Task: estimate the transition-state theory on r2SCAN+rVV10 (no better than guessing on published processes) result for the initial uptake of bis(ethylbenzene)molybdenum with no inhibitor on Mo(110) (clean) vs. a-TiO$_2$ (4.1 OH nm⁻²) (precursor supplied at 10 Pa) (remark: this method missed its lab check on sticking probabilities; first steps on ideal surfaces, not a film's selectivity; one patch of a glass that a learned potential made; this approach missed its lab check on selectivity; uptake on Mo(110) may be too high; uptake on TiO2 may be too low).
Answer: decadic logarithm of the uptake rate ratio r(Mo(110))/r(TiO$_2$) at 150 °C 0.0